Computed values

r2SCAN meta-GGA gives an O atom (bonded to 2 Ga and 2 Zn; 2.51 Å from the defect) at interstitial H (charge -1; as H on metal; nearest metals Zn at 1.7 Å, Ga at 1.8 Å, Zn at 2.2 Å, Ga at 2.9 Å and Ga at 3.1 Å) in InGaZnO4 (amorphous, low density, 5.53 g/cm³) (remark: not checked against measurements; a learned potential made the glass; usually not the lowest form at this charge; without the cell's charged background, about 0.2 eV higher per unit of positive charge; with the core hole its sign may differ) an initial-state oxygen 1s core-electron binding energy minus its mean value in the film without defects of 0.51 eV and an initial-state O 1s core-level binding energy shift relative to the same atom in the defect-free structure of -0.30 eV.